(100) tetragonal Pt$_{2}$MnZr surface [I$\bar{4}$m2, #119], 5.9 Å thick film
functional: HSE06
net magnetic moment μ: 1.08 μB per atom

Zr2TiSiO8 [Cmm2], neutral Zr vacancy (site 2 of 2), 48-atom cell
functional: RS-DDH
calculated maximum bandgap in the neighbourhood of the Fermi energy: 1.530 eV
calculated HOMO-LUMO gap: 0.964 eV
net spin magnetization integrated over the cell: 2 Bohr magnetons
maximum spin magnetic moment on a single atom: 0.739 Bohr magnetons

(110) monoclinic NbCs$_{2}$Br$_{2}$I$_{4}$ surface [C2/m, #12], 20.4 Å thick film
functional: r2SCAN
mean nearest-neighbor separation: 2.942 Å
z$_{max}$ − z$_{min}$ of the slab's atomic positions: 18.82 Å
separation of the closest pair of atoms: 2.531 Å

tetragonal AlIn$_{2}$As$_{2}$Sb [I$\bar{4}$m2, #119], selenium incorporated on the arsenic sublattice (SeAs), site fraction 1/10
functional: PET-MAD-S 1.6 (machine-learned potential)
ΔE$_{sub}$: -0.32 eV

HfPdCuIn [F-43m], Au substituting for Pd, 1 in 8
functional: HSE06
ΔE$_{sub}$: 0.77 eV

(11$\bar{2}$0) rhombohedral Mg$_{4}$SeTe$_{3}$ surface [R3m, #160], 8.9 Å thick film
functional: HSEsol
E$_{vac}$ − E$_{CBM}$: 3.17 eV

(110) orthorhombic Au$_{6}$PdMg surface [Fmmm, #69], 9.3 Å thick film
functional: PBEsol
work function φ: 5.02 eV

orthorhombic Al$_{4}$Ag$_{6}$Ni$_{5}$Cu [Fmm2, #42]
functional: r²SCAN+rVV10
remark: doubtful: it includes the strain energy of another functional's geometry
energy of mixing ΔE$_{mix}$ (reference states: Cu$_{3}$Ag$_{3}$Al$_{2}$ and Ni$_{3}$Ag$_{3}$Al$_{2}$, both in space group Pmm2): -5.504 meV per atom

CaSe2O5 [C2/c], neutral Cu interstitial, 32-atom cell
functional: HSE06
remark: doubtful: differences from other cells or methods may come from unequal k-meshes, smearings or other settings
maximum spin magnetic moment on a single atom: 0.183 Bohr magnetons

(0001) rhombohedral Cu$_{3}$Ni$_{2}$Pt surface [R$\bar{3}$m, #166], 18.8 Å thick film
functional: r²SCAN+rVV10
net magnetic moment μ: 0.25 μB per atom

(11$\bar{2}$0) trigonal SnLiRbCl$_{6}$ surface [P312, #149], 6.5 Å thick film
functional: SevenNet-0 (machine-learned potential)
E$_{surf}$: 0.07 J/m²

rhombohedral Ru$_{2}$Ti$_{5}$C$_{3}$ [R$\bar{3}$m, #166], neutral titanium vacancy (VTi) (site 3 of 3), 40-atom cell, chemical potentials of the pure elements
functional: PBEsol
formation energy: 5.10 eV

CaF8LiU [I-4, #82], neutral vacant fluorine site (VF) (3-fold site), vs. pure elements, 33 atoms/cell
functional: r2SCAN
remark: doubtful: it includes the strain energy of another functional's geometry
formation energy: 3.34 eV

monoclinic Y$_{6}$C$_{2}$NTe$_{3}$ [C2/m, #12]
functional: r²SCAN+SOC
N(E) within ~0.4 eV of E$_{F}$: 0.244 states/eV per atom

(110) tetragonal Ga$_{4}$Ag$_{5}$ surface [I4/mmm, #139], 21.0 Å thick film
functional: GAM
N(E) within ~0.2 eV of E$_{F}$: 0.311 states/eV per atom

(101) tetragonal WTl$_{2}$Br$_{6}$ surface [I4/m, #87], 17.6 Å thick film
functional: BEEF-vdW
remark: doubtful: it includes the strain energy of another functional's geometry
E$_{surf}$: 0.12 J/m²